{"compound": "Co at the Σ3 (111)[1-10] symmetric tilt grain boundary (coherent twin) in fcc Rh", "system": "substituting for Rh, 5.33 solute atoms per nm²", "method": "r2SCAN + Landauer transport", "remark": "this method missed its lab check on pure metals' clean boundaries; what a magnetic solute adds depends strongly on the functional; may not be converged", "solute-induced increase in specific grain boundary resistance [fΩ m²]": 0.238, "RA product [fΩ m²]": 0.312, "electron reflection coefficient R (mean) [%]": 40.9, "ballistic Landauer conductance per unit area [×10¹⁵ S/m²]": 1.309}
{"compound": "F at the Σ7 (321)[-111] symmetric tilt grain boundary in fcc Ir", "system": "substituting for Ir, 1.21 solute atoms per nm²", "method": "r2SCAN + Landauer transport", "remark": "this method missed its lab check on pure metals' clean boundaries; may not be converged", "solute-induced increase in specific grain boundary resistance [fΩ m²]": 0.014, "RA product [fΩ m²]": 0.769, "electron reflection coefficient R (mean) [%]": 60.6, "ballistic Landauer conductance per unit area [×10¹⁵ S/m²]": 0.7887}
{"compound": "C impurity in the Σ19 (116)[1-10] symmetric tilt boundary of bcc tungsten", "system": "interstitial solute, N/A = 3.23 nm⁻²", "method": "r2SCAN + Landauer transport", "remark": "this method missed its lab check on pure metals' clean boundaries; the functionals differ widely on the added resistance; may not be converged", "solute-induced increase in specific grain boundary resistance [fΩ m²]": -0.12, "RA product [fΩ m²]": 1.18, "electron reflection coefficient R (mean) [%]": 50.9, "ballistic Landauer conductance per unit area [×10¹⁵ S/m²]": 0.4310}
{"compound": "Σ9 (221) symmetric tilt grain boundary about the [1-10] axis in CsCl-type NiAl with Ta in place of Ni", "system": "with 1.35 solute atoms per square nanometre", "method": "r2SCAN + Landauer transport", "remark": "this method missed its lab check on pure metals' clean boundaries; a lower structure may exist; may not be converged", "solute-induced increase in specific grain boundary resistance [fΩ m²]": 0.060, "RA product [fΩ m²]": 1.17, "electron reflection coefficient R (mean) [%]": 55.4, "ballistic Landauer conductance per unit area [×10¹⁵ S/m²]": 0.4727}
{"compound": "S at the (11-22)[1-100] symmetric tilt grain boundary in hcp Ru", "system": "substituting for Ru, 4.23 solute atoms per nm²", "method": "PBEsol + Landauer transport", "remark": "the same calculation in r2SCAN missed its lab check on pure metals' clean boundaries; may not be converged", "solute-induced increase in specific grain boundary resistance [fΩ m²]": 0.337, "RA product [fΩ m²]": 0.730, "electron reflection coefficient R (mean) [%]": 54.9, "ballistic Landauer conductance per unit area [×10¹⁵ S/m²]": 0.7521}
{"compound": "Mg-containing symmetric tilt CSL boundary Σ13 (431)[-111] in fcc-Cu", "system": "substituted for Cu, areal solute concentration 3.07 atoms/nm²", "method": "LAK + Landauer transport", "remark": "the same calculation in r2SCAN missed its lab check on pure metals' clean boundaries; may not be converged", "solute-induced increase in specific grain boundary resistance [fΩ m²]": -0.001, "RA product [fΩ m²]": 0.146, "electron reflection coefficient R (mean) [%]": 14.4, "ballistic Landauer conductance per unit area [×10¹⁵ S/m²]": 0.9881}